1. Zr4RhPt (No. 97): r2SCAN ⟨ε_2^inter⟩ (800–2500 nm) 51
2. C15H10KNO5 (No. 4): r2SCAN+rVV10 N 2p orbital occupancy per atom 3.5, occupied N 2p band center relative to the valence band maximum -5.95 eV, H 1s orbital occupancy per atom 0.7, occupied H 1s band center relative to the valence band maximum -5.64 eV
3. SrRhZnGe2 (No. 119): r2SCAN Zn NQCC (absolute value) 2.09 MHz, highest pure quadrupole resonance frequency of zinc 0.626 MHz, Ge-site V_zz 7.64 ×10²¹ V/m², Ge-site field-gradient asymmetry parameter 0.62, Ge NQCC (absolute value) 36.2 MHz, highest pure quadrupole resonance frequency of germanium 5.84 MHz
4. BaPdCr2O8 (No. 147): r2SCAN mean Pd spin magnetic moment including the spin polarization it induces 2 Bohr magnetons